reaction Rh(acac)(cod)* + O* → Rh(cyclo[CCH2CH2CHCHCH2CH2CH])(acac)* + OH* on Rh(100), acac: acetylacetonate, cod: 1,5-cyclooctadiene
functional: r2SCAN+rVV10//rev-vdW-DF2
remark: the same calculation in rev-vdW-DF2 missed its lab check
E_act vs. separately adsorbed reactants: 0.54 eV

Zr(CH3)F3* + H* → ZrF3* + CH4* on Al-terminated D0₂₃-ZrAl3(110)
functional: r2SCAN+rVV10//rev-vdW-DF2
remark: the same calculation in rev-vdW-DF2 missed its lab check; the saddle is only one stage's, and another may be higher; DFT didn't follow the whole path
E_act vs. separately adsorbed reactants: 0.95 eV

formation of SiH3SiH2* and HF* from Si2H6* and F* on the silicon-terminated HfSi(210) surface (indexed with b < c < a)
functional: rev-vdW-DF2
remark: this method missed its lab check; an adsorbate has partly split; only an estimate, as no saddle converged
E_act vs. separately adsorbed reactants: 1.57 eV

reaction Ir(CH2CHCHCH2)(Cp)* + O* → Ir(Cp)* + CH2CHCHCH2O* on Ir(211) precovered with 7.7 O per nm², cell cross-section 1.82 nm^2
functional: r2SCAN+rVV10//rev-vdW-DF2
remark: the same calculation in rev-vdW-DF2 missed its lab check on clean surfaces' barriers; the barrier may be too high, as the path starts above the reactants' lowest state; the barrier may be too low, as DFT didn't follow the whole path; DFT didn't follow the whole path
E_act vs. separately adsorbed reactants: 2.06 eV

cyclo[CCCH2CHCCHCH2CH]* + O* → cyclo[CCCHCH2CHCCHCH]* + OH* on Pt(111)
functional: r2SCAN+rVV10//rev-vdW-DF2
remark: the same calculation in rev-vdW-DF2 missed its lab check
E_act vs. separately adsorbed reactants: 1.65 eV